Calculated properties

monoclinic MgCdZn2O4 (Pm), ε_biax = +2% in the (010) plane, all other strains zero
functional: MACE-MPA-0 (machine-learned potential)
strain energy: 7.852 meV atom⁻¹
average in-plane stress (tensile positive): 4.537 GPa